Computed values

1. MnCrV6 in Amm2: r2SCAN meta-GGA resistivity–mean free path product along the worst axis 9.89 ×10⁻¹⁶ Ω m², spin polarization of the current 37 %
2. SnAuP2 in C2/m: r2SCAN meta-GGA resistivity–mean free path product along the worst axis 26.2 ×10⁻¹⁶ Ω m²
3. Bi6ThCe2Ba3 in C2/m: r2SCAN+rVV10 resistivity–mean free path product along the worst axis 165 ×10⁻¹⁶ Ω m²
4. Al4Ag3Sr2Si in P-4m2: r2SCAN meta-GGA resistivity–mean free path product along the worst axis 29.0 ×10⁻¹⁶ Ω m²
5. PdLaSi3 in I4mm: r2SCAN meta-GGA resistivity–mean free path product along the worst axis 45.6 ×10⁻¹⁶ Ω m²
6. W2V3 in C2/m: r2SCAN meta-GGA resistivity–mean free path product along the worst axis 7.51 ×10⁻¹⁶ Ω m²
7. Ir3W in Pmmn: r2SCAN meta-GGA resistivity–mean free path product along the worst axis 12.8 ×10⁻¹⁶ Ω m²
8. Sc2N in R-3m: r2SCAN meta-GGA resistivity–mean free path product along the worst axis 428 ×10⁻¹⁶ Ω m², spin polarization of the current 14 %
9. CaRhPd2B in P4/mmm: r2SCAN meta-GGA resistivity–mean free path product along the worst axis 49.8 ×10⁻¹⁶ Ω m²
10. Ga2Pt3Rh in Pmc2_1: r2SCAN meta-GGA resistivity–mean free path product along the worst axis 27.7 ×10⁻¹⁶ Ω m²
11. ZnPt8Mn2 in C2/m: r2SCAN meta-GGA resistivity–mean free path product along the worst axis 21.8 ×10⁻¹⁶ Ω m²
12. Ba3AuIn3Ge2 in P-62m: r2SCAN meta-GGA resistivity–mean free path product along the worst axis 51.7 ×10⁻¹⁶ Ω m²
13. Mg4Pt3Ag in R-3m: r2SCAN meta-GGA resistivity–mean free path product along the worst axis 10.9 ×10⁻¹⁶ Ω m²
14. SnInPt2Sr in P2_1/m: r2SCAN meta-GGA resistivity–mean free path product along the worst axis 42.4 ×10⁻¹⁶ Ω m²
15. CoZrSc4 in C2/m: r2SCAN meta-GGA resistivity–mean free path product along the worst axis 26.5 ×10⁻¹⁶ Ω m², spin polarization of the current 9 %
16. AgNi9Fe2 in P4/mmm: r2SCAN meta-GGA resistivity–mean free path product along the worst axis 11.9 ×10⁻¹⁶ Ω m², spin polarization of the current 69 %